1. 5-atom W cluster on the Cu(111) surface, most stable structure located, not reacted with the substrate: RPBE (remark: the same calculation in r2SCAN+rVV10 missed its lab check; rests on an intact structure that is metastable against reacting with the surface) ΔE for detaching one adatom to infinite separation on the surface 3.20 eV
2. antiparallel bilayer of CdI2-type PbCl2 on InSe in AbbA BaC stacking, stacking order: bottom → top, anions: uppercase, in-plane lattices: strained to match: r2SCAN+rVV10 (remark: not checked against measurements) calculated band gap 1.73 eV
3. Ga3≡N• dangling bond near the Al2SiO5/GaN(0001) interface, 1.1 Å into the GaN from interface 2, the N face, (000-1), of GaN against Al2SiO5, total charge +1, reaction: among the atoms of N-H + H on an anion, a step that breaks N-H, Al-O, O-H, O-Al, Al-O and Al-O and forms N-H, Al-O, O-Al, Al-O, O-Al and O-H: HSE06 (remark: one path at one site in one model; an end point may not be fully relaxed; not checked against measurements) final-state energy relative to the isolated neutral dangling bond, gas-phase H2 and a hole at the GaN VBM -5.43 eV
4. alpha-quartz silica, P-on-Si substitution adjacent to a Ga-on-Si substitution (P_Si–Ga_Si), charge -1, spin 1/2, about C1 symmetry, nucleus: O with 1 Si at 1.61 Å and 1 P at 1.70 Å, 1.7 Å from the atom with the most spin: r2SCAN on HSE06 geometries (remark: this charge is never the stable one) ¹⁷O quadrupolar coupling constant CQ -5.68 MHz, integrated spin magnetization in the atom's Voronoi volume 0.173 electrons
5. the reaction SiCl2CH3* → CH3* + SiCl2* on Ni/Si-terminated NiSi(111): optB88-vdW//rev-vdW-DF2 (remark: the same calculation in rev-vdW-DF2 missed its lab check) Ea from the adsorbed reactant 1.08 eV
6. Ru(0001) (clean surface), N atom (bonded to 3 Ru of the surface) of adsorbed atomic N, adsorption density 0.99 nm⁻²: PBEsol ΔSCF on r2SCAN+rVV10 geometries N 1s binding energy (referenced to the Fermi level, calibrated to one measured line) 397.30 eV
7. Si3N4 film on the Si(001) substrate, N vacancy (charge 0; spin moment 1 μB; 3.3 Å into the amorphous Si3N4 from the interface; nearest its centre are Si at 1.5 Å, Si at 1.5 Å and Si at 1.8 Å) in a stack: PBEsol on HSE06 geometries (remark: atoms' shifts narrowly missed their lab check; one small model of the interface) defect-induced initial-state Si 2p binding-energy shift for one atom 3.4 Å from the defect center (higher-valued of 2 site types at that distance) 0.12 eV, defect-induced Si 2p core-level binding-energy shift without final-state effects, for an individual atom 3.5 Å from the defect centre 0.13 eV, defect-induced N 1s core-level binding-energy shift without final-state effects, for an individual atom 3.7 Å from the defect centre -0.12 eV
8. gallium arsenide, Mo-on-Ga substitution (Mo_Ga), charge state -1, free-carrier scattering neglected, defect concentration 1 × 10²⁰ cm⁻³: PBEsol (partly with r2SCAN force constants) + T-matrix and Boltzmann transport (remark: the same calculation in r2SCAN missed its lab check on dopants that give free carriers; the defect's scattering is probably a little low; the change in the bonds probably reaches beyond the atoms calculated; from a small supercell, whose images affect the defect strongly; sensitive to a small gap between the defect's levels) lattice thermal conductivity reduction at 300 K 22 %, 300 K thermal resistivity rise due to defects 7.7 m K/kW
9. baddeleyite-type hafnium oxide, Fe interstitial defect (Fe_i), charge +3, spin 3/2, about Ci symmetry, nucleus: Hf with 7 O at 2.03 to 2.23 Å, 3.01 Å from the atom with the most spin, mean of 2 alike: HSE06 (remark: hardly checked against measurements for such a metal; the isotropic part lacks core polarization) A_iso(¹⁷⁷Hf) 4.53 MHz, dipolar ¹⁷⁷Hf hyperfine coupling constant T (A∥ = a_iso + 2T) 0.36 MHz
10. hydrogen-occupied oxygen vacancy (one H) in amorphous Ga2O3, q = -1, H–Ga = 1.57 Å, nearest O at 2.60 Å from H: r2SCAN (remark: a learned potential made the glass; this method's wavenumbers just missed their lab check) maximum harmonic vibrational wavenumber of H 1849 cm⁻¹, net Bader charge of H -0.46 e
11. gas-phase dissociative ionization e⁻ + iPrNH2 → NHiPr + H⁺ + 2 e⁻, parent molecule: isopropylamine: PBE0-D3(BJ)//ωB97X-D3(BJ) thermochemical reaction threshold ΔE(0 K) 17.73 eV
12. amorphous InGaZnO4, O vacancy (charge +1; the missing O was bonded to 3 In and 1 Zn; nearest metals Zn at 1.8 Å, In at 2.0 Å, In at 2.3 Å, In at 2.5 Å and Ga at 3.6 Å): LAK on r2SCAN geometries (remark: not checked against measurements; a learned potential made the glass; this form is never the stable one in HSE06) rms width of the whole ESR spectrum from In, Ga and H hyperfine coupling 100.5 mT, standard deviation of the full EPR spectrum due to In, Ga and H hyperfine splittings excluding the largest-contributing nucleus 25.4 mT, unpaired-spin participation ratio relative to the cell size (about 170 atoms) 0.069
13. SiH3(NEt2) adsorbed on bare α-Al2O3(0001), not dissociated, surface concentration 0.73E14 cm-2: r2SCAN+rVV10 (remark: partly dissociated, with a bond stretched by over 18%; at best metastable, as a reacted form is lower in r2SCAN+rVV10) substrate deformation energy E_def,sub 1.75 eV, E_def(adsorbate) 3.91 eV, interaction term of the adsorption energy, with adsorbate and surface in their deformed geometries -8.06 eV, nonlocal correlation contribution to the adsorption energy (dispersion) -0.49 eV
14. a free-standing (001) film of 4 cation layers cut from polar orthorhombic (Pca21) ZrO2, polar axis c, with 1 × (F⁻ added on the positive face and O replaced by F on the negative face) per 27 Å² cell: PBEsol on r2SCAN+rVV10 geometries (remark: not checked against measurements; rough, as the bare film leaves this phase) surface charge-pair formation energy E_f with respect to the clean film (per pair, HF in, H2O out, favorable if negative) -1.507 eV
15. bare RuAl(110) surface, C atom (in C4F3; bonded to 2 F and C) of reacted hexafluorobutadiene (split into 3 × F (on Al and Ru) and C4F3 (on Al and Ru)), adsorption density 1.00 nm⁻²: PBEsol ΔSCF on r2SCAN+rVV10 geometries (remark: its lab check passed, but had no case like this; other products may be lower) C 1s binding energy (referenced to the Fermi level, calibrated to one measured line) 288.04 eV
16. cubic BAs [F-43m], interstitial P, charge -1: r2SCAN distance between P and its 2nd closest neighboring As atom 2.63 Å, bond-stretching force constant between phosphorus and its 2nd closest arsenic atom 3.2 eV/Å², 3rd shortest P–As interatomic distance 2.70 Å, spring constant for stretching between phosphorus and the 3rd closest arsenic atom 3.3 eV/Å²